{"formula": "high-pressure clinoenstatite (MgSiO3)", "sg": "C2/c", "case": "antimony dopant on a silicon site, 12.5% Sb", "xc": "WC", "M_tot per cell [μ_B]": 1, "maximum spin magnetic moment on a single atom [μ_B]": 0.290}
{"formula": "Ti2NiAl3", "case": "slab cut parallel to the (10-10) plane, about 9 Å thick (on the ordered crystal's own axes), with Si for the outermost Al", "xc": "PBEsol", "N(E) within ~0.2 eV of EF [states/eV per atom]": 0.996, "electron spin polarization in an energy window around EF [%]": -6.32, "maximum spin magnetic moment on a single atom [μ_B]": 0.588}